{"compound": "SrMnSbF", "space_group": "P4/nmm, tetragonal", "method": "DFT (r2SCAN)", "one-dimensional rms displacement of Sr atoms at 298 K [angstrom]": 0.101, "one-dimensional rms displacement of Mn atoms at 298 K [angstrom]": 0.103, "one-dimensional rms displacement of Sb atoms at 298 K [angstrom]": 0.096, "one-dimensional rms displacement of F atoms at 298 K [angstrom]": 0.108}